Computed values

Formula  Symmetry  Case  Functional  Remark  Result
C  Fd3̄m  As–Al complex (AsC–AlC), charge state +2  r2SCAN meta-GGA  such values missed their lab check; one k-point can split like atoms by about 0.3 eV  initial-state C 1s BE shift vs. pristine bulk (one atom at 1.8 Å from the defect center, lower-valued of 2 distinct environments there) 0.86 eV; initial-state ΔEB(C 1s) w.r.t. perfect crystal (avg. of 2 atoms at r = 1.8 Å from defect center, higher-valued of 2 site types at this r) 0.93 eV; mean initial-state C 1s binding energy shift of 3 atoms at 2.5 Å from the defect centre, relative to the pristine crystal 1.19 eV; mean initial-state C 1s binding energy shift of 3 atoms at 2.7 Å from the defect centre, relative to the pristine crystal 2.79 eV; mean initial-state C 1s binding energy shift of 2 atoms at 3.0 Å from the defect centre, relative to the pristine crystal 1.34 eV; mean initial-state C 1s binding energy shift of 3 atoms at 3.1 Å from the defect centre, relative to the pristine crystal 2.46 eV
cubic Y2O3  Ia-3  Ge on Y's site next to a vacancy of Y, charge -2, on the Y site with 6 O at 2.28 Å and the Y site with 6 O at 2.25 to 2.33 Å  r2SCAN meta-GGA  such values missed their lab check  O 1s binding energy shift relative to defect-free bulk in the initial-state approximation (single atom 1.5 Å from the defect centre) 0.20 eV; O 1s binding energy shift relative to defect-free bulk in the initial-state approximation (single atom 1.6 Å from the defect centre) 0.10 eV; O 1s binding energy shift relative to defect-free bulk in the initial-state approximation (single atom 2.8 Å from the defect centre) 0.45 eV; O 1s binding energy shift relative to defect-free bulk in the initial-state approximation (single atom 3.0 Å from the defect centre) -1.05 eV; O 1s binding energy shift relative to defect-free bulk in the initial-state approximation (single atom 3.1 Å from the defect centre) -1.23 eV; O 1s binding energy shift relative to defect-free bulk in the initial-state approximation (single atom 3.4 Å from the defect centre) -0.96 eV
(0001) surface of α-Al₂O₃, hydroxylated with 15.3 bridging OH per nm²  -  reaction O-Ti(OiPr)3* + H2O → O-Ti(OH)(OiPr)2* + iPrOH (co-reactant's ligand exchange; following O-H* + Ti(OiPr)4 → O-Ti(OiPr)3* + iPrOH; the grafted Ti is bonded to one O and two OH of the surface), A_cell = 1.37 nm²  r2SCAN+rVV10  -  saddle-point distance R(H···O) of the bond formed in the reaction 1.10 Å; saddle-point distance R(Ti···O) of the bond formed in the reaction 2.08 Å; TS bond length of the scissile O-H bond 1.32 Å; TS bond length of the scissile Ti-O bond 2.31 Å; lower limit of the transition-state imaginary vibrational frequency 270 1/cm
amorphous Nb₂O₅ with one added Co atom  -  ground-state site in each structural model, averaged over models  r2SCAN+rVV10 on r2SCAN geometries  not checked against measurements; a learned potential made the glass; an electronic state is unsure  ε(2+/+) − Ev 2.81 eV
bare monoclinic HfO2(001)  -  ordered monolayer of the carboxylic acid C7HF5O2 (R-COOH → RCOO* + H*, R = pentafluorophenyl, H* on a surface anion), 2.53 molecules per nm², 2 per cell  BEEF-vdW on rev-vdW-DF2 geometries  not checked against measurements; the surface may rebuild to a lower form; includes a rearrangement of the surface  per-molecule reaction energy ΔEr (from the uncoated surface and gaseous reactant, ΔEr < 0 favorable) -2.46 eV
indium zinc oxide (amorphous, 5 In per 1 Zn)  -  O atom (bonded to 3 In and 1 Zn; 2.74 Å from the defect) at interstitial H (charge -1; as a hydroxyl; nearest metals Zn at 2.6 Å, In at 2.6 Å, In at 2.7 Å, In at 2.8 Å and In at 2.8 Å)  LAK on r2SCAN geometries  such values missed their lab check; a learned potential made the glass; it may ionize in a larger cell; metals trap two of the electrons, and in HSE06 such forms are almost never as stable as charge +1; includes a lasting rearrangement of the glass  ¹⁷O quadrupole coupling constant (C_Q) 2.47 MHz
Ta2C  P-3m1  Nb migration by the vacancy mechanism, on Ta's site, paired with a vacancy of Ta, rich limits set by the pure elements or spontaneous vacancies, ignoring other compounds  r2SCAN meta-GGA  this method missed its lab check; diffusion in real samples may be far faster  activation energy of diffusion with equilibrium vacancies, Ta-rich 8.58 eV; activation energy of diffusion with equilibrium vacancies, C-rich 7.48 eV
amorphous LaAlO3  -  reaction La-O + HCl → La-Cl + H-O of one molecule with one La-O bond, mean over 3 typical bonds  r2SCAN+rVV10  this method missed its lab check on reaction energies; a learned potential made the glass; the search is unsure in glasses with a metal; at some sites the attacked bond doesn't fully break; at some sites it includes a lasting rearrangement of the glass  reaction energy ΔE referenced to the isolated molecule and the bare glass, negative if favorable -0.07 eV
a-SiO₂ with OH:Si = 1:6 (Si₃₆O₇₅H₆ cell)  -  reaction Si-O + H2S → Si-SH + H-O of one molecule with one Si-O bond, representative scissile bond of 1.61 Å, attacked Si center 4-fold coordinated by O, departing O 2-fold by Si with a bond angle of 156°  rev-vdW-DF2 on r2SCAN+rVV10 geometries  the same calculation in r2SCAN+rVV10 missed its lab check on reaction energies; the glass is a bond-switching model  reaction energy ΔE referenced to the isolated molecule and the bare glass, negative if favorable 1.15 eV
amorphous In-Ga-Zn oxide (In:Ga:Zn = 3:2:1)  -  O atom (bonded to 2 In and 1 Zn; to 3 In without the defect; 3.32 Å from the defect) at an O vacancy (charge 0; the missing O was bonded to 4 In; nearest metals In at 1.7 Å, In at 2.1 Å, In at 2.1 Å, In at 2.3 Å and Ga at 3.3 Å)  r2SCAN meta-GGA  such values missed their lab check; a learned potential made the glass  ¹⁷O quadrupole coupling constant (C_Q) 5.40 MHz; EFG tensor asymmetry 0.41
Ce_Mg-doped MgZnO₂ (Pmc2_1, 3.12% of Mg sites, 6.6×10^20 cm^-3)  -  ordered alloy, neutral dopants in a periodic supercell, undoped r2SCAN lattice parameters, without SOC  r2SCAN meta-GGA  not checked against measurements  EF − EC (undoped host with the same number of electrons in jellium) 0.754 eV
interfacial O vacancy in the SiO₂/Si(001) model 3  -  0.9 Å into the Si from interface 1, total charge 0, reaction: Si-Si + H2O → Si-OH + H-Si  RPBE + transition-state theory with a kT/h prefactor  one path at one site in one model; the bonds that change differ from those named; not checked against measurements  base-10 logarithm of the reverse rate constant (s⁻¹) including zero-point energy at 125 °C -3.5; base-10 logarithm of the reverse rate constant (s⁻¹) including zero-point energy at 400 °C 3.4